Calculated properties

1. tetragonal Os2SrGe2 (I4/mmm): r²SCAN energy of formation -0.26 eV per atom
2. orthorhombic Pd4CoSr (Cmmm): r²SCAN volume 18.1 Å³ per atom
3. orthorhombic Re7Mo4K5O31 (Amm2): r²SCAN volume 12.3 Å³ per atom
4. gray As (R-3m): r2SCAN+rVV10 energy of formation 0.00 eV per atom [lab value: As (yellow): formation enthalpy = 14.6 kJ/mol, or 0.151 eV/atom (relative to gray arsenic)]
5. trigonal OsNaSiO6 (P312): r²SCAN density 5.27 g/cm³, energy above competing phases 152 meV/atom, cohesive energy 5.19 eV/atom
6. cubic GaNaCs2H6 (Fm-3m): r²SCAN energy of formation -0.22 eV per atom
7. tetragonal NbCuAg2Se4 (I-4): vdW-DF-cx net moment 0.00 μB per atom
8. monoclinic CrAlNiO4 (P2/c): r2SCAN+U volume 9.7 Å³ per atom
9. inverse spinel NiFe2O4 (Imma): GGA-PBE energy of formation -1.15 eV per atom [lab value: NiFe2O4 (Fd-3m): formation enthalpy = -1084 kJ/mol (298 K)]
10. triclinic Fe4MnLi3O8 (P1): r²SCAN energy of formation -1.83 eV per atom
11. cubic TlSr (Pm-3m): GGA-PBE density 6.98 g/cm³, energy above competing phases -87 meV/atom, cohesive energy 2.24 eV/atom, states at Fermi level 0.59 per eV per atom
12. trigonal Mo2LuTlO8 (P-3m1): HSE06 calculated band gap 5.08 eV
13. CdAlCl4 (P-3): G0W0 with the Bethe-Salpeter equation (from r2SCAN) (remark: estimated for the indirect exciton, with the direct one at 4.42 eV) calculated optical gap by G0W0 and the Bethe-Salpeter equation 4.13 eV
14. K3Mo6Te6F (P-6m2): r2SCAN+rVV10 shear modulus 14.8 GPa, Young's modulus 36.8 GPa
15. trigonal Zr4CoN4 (P3m1): r²SCAN volume 12.5 Å³ per atom
16. MgIn2Se4 (R-3m), gap: G0W0, wavelength: 589, thickness: 500: r²SCAN calculated Kane energy of the transition across the least direct gap 1.12 eV
17. hexagonal Sn2InAu2 (P6_3mc): r²SCAN volume 23.9 Å³ per atom
18. monoclinic IrRuNaO6 (P2_1/m): r²SCAN density 6.84 g/cm³, energy above competing phases 124 meV/atom, cohesive energy 4.48 eV/atom, states at Fermi level 0.16 per eV per atom
19. CsCr2F6 (C2/m): r2SCAN+U density 4.04 g/cm³, energy above competing phases -2 meV/atom
20. monoclinic Fe2Cs3O3F3 (Cm): r2SCAN+U density 3.95 g/cm³, energy above competing phases 89 meV/atom
21. monoclinic ScYCl3 (C2/m): HSEsol net moment 0.00 μB per atom
22. rhombohedral NiCo3Sc2 (R-3m): r²SCAN energy of formation -0.34 eV per atom
23. tetragonal VTl2Br4F2 (I4/mmm): r2SCAN+rVV10 net moment 0.00 μB per atom
24. tetragonal Al4IrLaSi2 (P4/mmm): GGA-PBE energy of formation -0.65 eV per atom
25. tetragonal BeMg2As2 (P-4m2): r²SCAN net moment 0.00 μB per atom
26. monoclinic SnPt4CoSe12 (C2/m): r2SCAN+rVV10 density 8.21 g/cm³, energy above competing phases 19 meV/atom, cohesive energy 4.05 eV/atom, states at Fermi level 0.20 per eV per atom
27. monoclinic Al3PSe3 (Pc): r²SCAN density 3.49 g/cm³, energy above competing phases 11 meV/atom, cohesive energy 4.03 eV/atom
28. triclinic LiMn2O6P (P-1), element: Li: r2SCAN+U mean binding energy of the Li 4.18 eV per atom, mean voltage for removing all the Li 4.18 V, swelling with the Li, against the emptied crystal 7.2 %, energy above rivals with all the Li removed 92 meV per atom, mean voltage of taking out all its Li 4.18 V
29. PrSiB3 (Pmmm), no spin: GGA-PBE density 5.04 g/cm³, states at Fermi level 0.26 per eV per atom
30. ScPt2Al (Pnma): r²SCAN density 11.43 g/cm³, energy above competing phases 89 meV/atom, cohesive energy 5.92 eV/atom, states at Fermi level 0.46 per eV per atom
31. tetragonal CrSrHO2 (P4/mmm): r²SCAN density 5.23 g/cm³, cohesive energy 4.80 eV/atom
32. hexagonal Pt5Rh2B (P-6m2): r²SCAN net moment 0.06 μB per atom